Computed values

With PET-OMat-S (machine-learned potential), we obtain for monoclinic PdNiTe2Se2 (space group P2) (superlattice, 2/2 stacking) a bulk modulus B of 50 GPa.
With LDA, we obtain for triclinic CoCuAs4 (space group P-1) an E_f of -0.08 eV/atom.
With rSCAN, we obtain for orthorhombic TaRuRhCo (space group Pmmm) a DOS within ~0.4 eV of E_F of 0.803 states/eV per atom.
With LDA, we obtain for Mg3In3Ge2 (space group Pm) a DOS within ~0.4 eV of E_F of 0.386 states/eV per atom.
With HSE, we obtain for a sheet of WSeTe (two layers, turned 180°, Te over a hollow) a calculated minimum direct energy gap of 1.405 eV.
With GLLB-SC, we obtain for Sn2Ge2SSeTe2 (space group Pm) (2 + 2 superlattice) a hole effective mass (harmonic mean over directions) of 0.236 m_e.
With GGA-PBEsol, we obtain for tetragonal TiTaRu2 (space group P4/mmm) a density ρ of 12.12 g/cm3, an average nearest-neighbor distance ⟨d_NN⟩ of 2.658 angstrom, a lattice parameter a of 3.063 angstrom, a unit cell dimension c of 6.295 angstrom and a Ta–neighbour distance averaged over the 14 closest atoms of 2.877 angstrom.
Calculations on tetragonal Al2AsBi (space group P-4m2) with GGA-PBEsol yield an E_f of -0.11 eV/atom.
With GGA-PBEsol, we obtain for trigonal GaAlNAs (space group P3m1) an average volume per atom of 16.4 Å3/atom.
With GGA-PBEsol, we obtain for hexagonal Li2Ag3Au3 (space group P-6m2) (superlattice, 1/1 stacking) an average volume per atom of 15.9 Å3/atom.
With PET-MAD-S 1.6 (machine-learned potential), we obtain for CdTiCSe (space group Pmm2) an E_f of -0.25 eV/atom.
Calculations on trigonal CrFeCN (space group P3m1) (superlattice, 1/1 stacking) with LDA (remark: doubtful: it includes the strain energy of another functional's geometry) yield an E_f of -0.09 eV/atom.
With PET-OMAD-S+D3(BJ) (machine-learned potential), we obtain for orthorhombic La2Y2SbBi3 (space group Pmm2) (superlattice, 2/2 stacking) an average volume per atom of 31.2 Å3/atom.
Calculations on monoclinic Co2NiPdGeSi3 (space group Pm) (superlattice, 2/2 stacking) with GGA-PBEsol yield a DOS within ~0.4 eV of E_F of 0.335 states/eV per atom.
Calculations on monoclinic AgCuPdSn (space group Pm) with r²SCAN (remark: doubtful: it includes the strain energy of another functional's geometry) yield an E_f of -0.12 eV/atom.
Calculations on a sheet of HfSTe (two layers, parallel, S over S) with PBE+D3(BJ) yield a DOS within ~0.2 eV of E_F of 0.222 states/eV per atom and a binding energy per unit area between the two layers of 0.413 J/m2.
Calculations on a sheet of InGaS2 with r2SCAN+D3(BJ) (remark: doubtful) yield an electron affinity χ of 4.13 eV.
Calculations on TaMo (space group P4/mmm) (3 + 3 superlattice) with PET-MAD-S 1.6 (machine-learned potential) yield an average volume per atom of 16.8 Å3/atom.
Calculations on 2H-copper indium oxide with HSE yield a calculated E_g of 1.51 eV.
With GGA-PBE, we obtain for orthorhombic ZrTaGe2 (space group Pmmm) a DOS within ~0.4 eV of E_F of 0.496 states/eV per atom.
With PET-OMat-S (machine-learned potential), we obtain for tetragonal AgPb (space group P4/mmm) (superlattice, 3/3 stacking) (remark: doubtful: it relaxed to a cell whose proportions differ from the given one's by over 8%) an average volume per atom of 24.7 Å3/atom.
Calculations on an ultrathin sheet of bismuth trisulfide (2L, parallel orientation, S eclipsing S) with revPBE+D3(BJ) yield an electron affinity χ of 5.13 eV.
With PET-OMAD-S (machine-learned potential), we obtain for tetragonal cadmium diarsenide (space group I4122) an average volume per atom of 24.8 Å3/atom.
With GGA-PBEsol, we obtain for monoclinic NiPdSi2 (space group P21/m) an average volume per atom of 13.3 Å3/atom.